Computed values

r²SCAN+rVV10 gives a rearranged OH-bearing amorphous InGaZnO<sub>4</sub> surface at an adsorbed HCl coverage of 1.7 nm⁻² (1.16 nm² cell) (remark: a rebuilt layer, which a real surface needn't reach; one patch of a glass that a learned potential made) a VBM of the upper half of the slab vs. vacuum of -6.97 eV and a lowest unoccupied eigenvalue of the upper half of the slab, aligned to the vacuum level of -4.65 eV.
HSE06//r²SCAN+rVV10 predicts that restructured a-SiO<sub>2</sub> with F after substituting 2 F for each of 0.7 O atoms per nm² (1.45 nm² cell) (remark: one patch of a glass that a learned potential made) has a VBM of the upper half of the slab vs. vacuum of -10.14 eV and a lowest unoccupied eigenvalue of the upper half of the slab, aligned to the vacuum level of -1.92 eV.
r²SCAN+rVV10 gives a rearranged form of bare β-Ga2O3(010), after adsorbing 0.7 HF per nm² (1.37 nm² cell) (remark: a rebuilt layer, which a real surface needn't reach) a VBM of the upper half of the slab vs. vacuum of -7.29 eV and a lowest unoccupied eigenvalue of the upper half of the slab, aligned to the vacuum level of -4.47 eV.
HSE06//r²SCAN+rVV10 gives the rearranged hydroxylated (OH-terminated) hexagonal La<sub>2</sub>O<sub>3</sub>(0001) surface at an adsorbed HCl coverage of 1.7 nm⁻² (1.20 nm² cell) (remark: a rebuilt layer, which a real surface needn't reach) a VBM of the upper half of the slab vs. vacuum of -6.34 eV and a lowest unoccupied eigenvalue of the upper half of the slab, aligned to the vacuum level of -1.27 eV.